Simulation summary

MACE-MPA-0+D3(BJ) (machine-learned potential) predicts that CaTaBiO6 in F-43m, no. 216 has a softest optical mode frequency at q = 0 (negative if unstable) of -204.4 cm^-1. DFT-PBE gives HgAgO in F-43m, no. 216 a softest optical mode frequency at q = 0 (negative if unstable) of 94.21 cm^-1. rev-vdW-DF2 predicts that CdBi4Te7 in P-3m1, no. 164 has a softest optical mode frequency at q = 0 (negative if unstable) of 18.04 cm^-1. DFT-PBE predicts that InLiO in C2/m has a softest optical mode frequency at q = 0 (negative if unstable) of -174.3 cm^-1. PET-OMat-S (machine-learned potential) gives ordered Ge0.5Si0.5O2 in P2_1, no. 4 a softest optical mode frequency at q = 0 (negative if unstable) of 56.52 cm^-1. DFT-PBE predicts that TiNbRu2 in P4/mmm (-2.25% uniaxial strain along [110]) has a softest optical mode frequency at q = 0 (negative if unstable) of 128.1 cm^-1. DFT-r2SCAN gives BaAlSn in P-6m2, no. 187 (cell parameters taken from BaAlGe) a softest optical mode frequency at q = 0 (negative if unstable) of -68.69 cm^-1. DFT-PBE predicts that Co2NiCu in I4/mmm has a softest optical mode frequency at q = 0 (negative if unstable) of 181.0 cm^-1. SevenNet-l3i5 (machine-learned potential) predicts that ScInGa2O6 in R3 has a softest optical mode frequency at q = 0 (negative if unstable) of 133.0 cm^-1. PBE+D3(BJ) predicts that P-AuBr (-4.5% [100] uniaxial strain, lateral dimensions fixed) has a softest optical mode frequency at q = 0 (negative if unstable) of 22.99 cm^-1. DFT (LDA) gives NaZnAs in P4/nmm, no. 129 (biaxially strained by +2.25% in the (001) plane, cell otherwise fixed) a softest optical mode frequency at q = 0 (negative if unstable) of 63.89 cm^-1. PET-OMat-S (machine-learned potential) predicts that MnFePdCo in P4mm, no. 99 has a softest optical mode frequency at q = 0 (negative if unstable) of 128.5 cm^-1. PBE+D3(BJ) gives HfSSe in P2/m (+3% biaxial strain in the (100) plane, other dimensions held) a softest optical mode frequency at q = 0 (negative if unstable) of 52.34 cm^-1. PET-MAD-S 1.6 (machine-learned potential) predicts that Al3PAsSb in Imm2, no. 44 has a softest optical mode frequency at q = 0 (negative if unstable) of 76.70 cm^-1. DFT (LDA) predicts that ZnSiN2 in P3m1, no. 156 (under 9 GPa) has a softest optical mode frequency at q = 0 (negative if unstable) of 163.6 cm^-1. PET-OMAD-S (machine-learned potential) predicts that PbSi3 in P-4m2, no. 115 has a softest optical mode frequency at q = 0 (negative if unstable) of 73.16 cm^-1. GFN1-xTB (tight binding) predicts that WZ InAs has a softest optical mode frequency at q = 0 (negative if unstable) of 15.07 cm^-1. DFT-PBE gives B11 TiCu (under 8 GPa) a softest optical mode frequency at q = 0 (negative if unstable) of 190.0 cm^-1. DFT-PBEsol gives PbSnC2 in P-4m2 a softest optical mode frequency at q = 0 (negative if unstable) of 108.1 cm^-1. SevenNet-0 (machine-learned potential) predicts that CdScGaC2 in P-4m2, no. 115 (cell parameters taken from MgScGaC2) has a softest optical mode frequency at q = 0 (negative if unstable) of 94.48 cm^-1. SevenNet-0 (machine-learned potential) predicts that Cs5RbF6 in P-3m1 has a softest optical mode frequency at q = 0 (negative if unstable) of 23.81 cm^-1. Stillinger-Weber (force field) gives Cd5ZnS3Se3 in P3m1, no. 156 a softest optical mode frequency at q = 0 (negative if unstable) of 38.00 cm^-1. bond-order (force field) gives wurtzite CdSe in P63mc (+2% uniaxial strain along [0001], other dimensions held) a softest optical mode frequency at q = 0 (negative if unstable) of 56.70 cm^-1. DFT-PBEsol predicts that Zr2TiMoN4 in I-4m2 has a softest optical mode frequency at q = 0 (negative if unstable) of -76.41 cm^-1. DFT-r2SCAN predicts that cubic perovskite CaNbO3 in Pm-3m has a softest optical mode frequency at q = 0 (negative if unstable) of -86.30 cm^-1. DFT-PBEsol gives PdAu in R-3m, no. 166 a softest optical mode frequency at q = 0 (negative if unstable) of 85.47 cm^-1. DFT-PBEsol predicts that α-cristobalite-like CO2 in P41212 has a softest optical mode frequency at q = 0 (negative if unstable) of 157.9 cm^-1. PET-MAD-S 1.6 (machine-learned potential) gives In5PAs2Sb2 in R3m, no. 160 a softest optical mode frequency at q = 0 (negative if unstable) of 28.52 cm^-1. DFT-r2SCAN predicts that a 2D form of NbTe2 has a softest optical mode frequency at q = 0 (negative if unstable) of 105.6 cm^-1. SevenNet-l3i5 (machine-learned potential) predicts that LaTaO2Te2 in R-3m, no. 166 has a softest optical mode frequency at q = 0 (negative if unstable) of 39.68 cm^-1. DFT-PBEsol predicts that GeZrO4 in Cmmm, no. 65 has a softest optical mode frequency at q = 0 (negative if unstable) of 122.7 cm^-1, an average high-frequency dielectric constant of 4.936 and a n_avg (long-wavelength limit, mean over directions) of 2.222. SevenNet-l3i5 (machine-learned potential) gives Ga6PAs5 in P3m1, no. 156 a softest optical mode frequency at q = 0 (negative if unstable) of 36.35 cm^-1.